First-principles data

glaserite-type K₃YbV₂O₈ by DFT (r2SCAN) → energy of formation -2.7 eV per atom
Sr₂MgMn₂Bi₂O₂ in I4/mmm, tetragonal by DFT (r2SCAN) → largest atomic moment 4.12 μB, magnetisation 0.00 T, lead of parallel spins over the best other order -341 meV per magnetic atom
CuFeS₂ in Pna2₁, orthorhombic, transition: Néel by r²SCAN fit to orders → mean-field Néel temperature by the fit to orders 1648 K, Curie-Weiss temperature by the fit to orders -1862 K
Pd₆AuBi in Fm3̄m, cubic by DFT (r2SCAN) → density 13.31 g/cm³, energy above competing phases -24 meV/atom, cohesive energy 3.97 eV/atom, states at Fermi level 0.58 per eV per atom